DFT results

When Ag3Cs4F10 [I4/mmm] is calculated with DFT-r2SCAN, the net magnetic moment μ is 0.1 Bohr magnetons per atom.

We ran r²SCAN+U on Cr3AlCa6Si6O24 [C2/c] and found that its net magnetic moment μ is 0.1 Bohr magnetons per atom.

We ran DFT-r2SCAN on WMnPt2 [P4/mmm] and found that its net magnetic moment μ is 0.0 Bohr magnetons per atom.

We ran DFT-r2SCAN on PuAg3Br2F6 [C2/m] and found that its net magnetic moment μ is 0.0 Bohr magnetons per atom.

We ran r²SCAN+rVV10 on KTl2UBr8 [P2/m] and found that its net magnetic moment μ is 0.0 Bohr magnetons per atom.

When CuPtRuHf [Pmmm] is calculated with DFT-r2SCAN, the net magnetic moment μ is 0.1 Bohr magnetons per atom.

We ran r²SCAN+rVV10 on Rb2CoMnS4 [Fddd] and found that its net magnetic moment μ is 0.0 Bohr magnetons per atom.

We ran r²SCAN+rVV10 on InSr2N [P2_1/m] and found that its net magnetic moment μ is 0.0 Bohr magnetons per atom.

When Ti2CoS4 [C2/m] is calculated with DFT-r2SCAN, the net magnetic moment μ is 0.0 Bohr magnetons per atom.

We ran DFT-r2SCAN on Fe3W [P4/mmm] and found that its net magnetic moment μ is 1.7 Bohr magnetons per atom.

We ran DFT-r2SCAN on Zn2Ir4FeGe [P4/mmm] and found that its net magnetic moment μ is 0.6 Bohr magnetons per atom.

We ran DFT-r2SCAN on Ir2Cr3N [P4_132] and found that its net magnetic moment μ is 0.0 Bohr magnetons per atom.

When Rb2OsO3 [P63/m] is calculated with r²SCAN+rVV10, the net magnetic moment μ is 0.0 Bohr magnetons per atom.

We ran DFT-r2SCAN on PtNi15Fe4 [P4/mmm] and found that its net magnetic moment μ is 1.2 Bohr magnetons per atom.

When RhBa5Sb2 [Pbam] is calculated with r²SCAN+rVV10, the net magnetic moment μ is 0.0 Bohr magnetons per atom.

We ran DFT-r2SCAN on Co5NbTi6 [Immm] and found that its net magnetic moment μ is 0.2 Bohr magnetons per atom.